{"compound": "Li2Sn3PbTe6", "space_group": "C2/m", "method": "r2SCAN meta-GGA", "crystal density [g/cm3]": 6.223, "mean distance to the closest neighbouring atom [Å]": 3.032, "cell length a [Å]": 19.14, "b [Å]": 4.362, "lattice parameter c [Å]": 8.863, "conventional unit-cell parameter β [°]": 104.4}
{"compound": "CoWAs₂", "space_group": "P6₃/mmc", "method": "WC", "remark": "doubtful: it includes the strain energy of another functional's geometry", "enthalpy of formation [eV/atom]": -0.13}